First-principles data

RuRhNi2Cu8 (I4/mmm) was studied in hybrid DFT (HSE06) (remark: doubtful), where its energy relative to the composition-weighted average of RhNiCu4 and RuNiCu4 in their P4/mmm forms equals -47.02 meV/atom.